Computed values

wurtzite ZnO(0001) film sandwiched between Nb-terminated NbN(111) electrodes under short-circuit conditions, 8 cation planes thick, rock-salt NbN strained to fit the film, single domain; PBEsol on r²SCAN+rVV10 geometries (remark: the same calculation in r2SCAN+rVV10 missed its lab check; an interface reacted; carriers spilled into the film in r2SCAN+rVV10, so barriers and fields reflect a pinned band edge, not the interface; includes any change in the interface's bonding); ΔΦB for electrons (P away from electrode − P toward electrode) -0.70 eV